Calculated properties

At the DFT (r2SCAN) level, disilicon dinitride oxide (Si2N2O) (Cmc2_1) (sinoite structure, axes c < b < a, in shear on (100) along [001], other stresses relaxed) shows a volume change (at 21% shear strain) of -1.2 %, a volume change (at 24.5% shear strain) of -1.5 %, a volume change (at 28% shear strain) of -1.8 %, a volume change (at 31.5% shear strain) of -2.2 %, a volume change (at 32.4% shear strain) of -2.4 % and a volume change (at 33.2% shear strain) of -2.6 %.
According to DFT (r2SCAN), gallium(III) oxide (Ga2O3) (R-3c) (corundum-type structure, in shear on (0001) along [1-100], other stresses relaxed) has a volume change (at 1.4% shear strain) of 0.0 %, a volume change (at 3.5% shear strain) of 0.1 %, a volume change (at 7% shear strain) of 0.4 %, a volume change (at 10.5% shear strain) of 0.9 %, a volume change (at 14% shear strain) of 1.7 % and a volume change (at 14.9% shear strain) of 2.0 %.
At the DFT (r2SCAN) level, silicon (Si) (P6_3/mmc) (hexagonal-diamond structure, in shear on (0001) along [1-100], other stresses relaxed) shows a volume change (at 1.4% shear strain) of 0.0 %, a volume change (at 3.5% shear strain) of 0.0 %, a volume change (at 7% shear strain) of -0.1 %, a volume change (at 10.5% shear strain) of -0.3 %, a volume change (at 14% shear strain) of -0.6 % and a volume change (at 17.5% shear strain) of -0.9 %.
According to DFT (r2SCAN), nickel monoaluminide (NiAl) (Pm-3m) (under a constant hydrostatic tension of 2 GPa, in tension along [100], other stresses relaxed, stress and strain counted from the hydrostatic state) has a volume change (at 1% tensile strain) of 0.2 %, a volume change (at 2.5% tensile strain) of 0.5 %, a volume change (at 5% tensile strain) of 1.0 %, a volume change (at 7.5% tensile strain) of 1.5 %, a volume change (at 10% tensile strain) of 1.9 % and a volume change (at 12.5% tensile strain) of 2.3 %.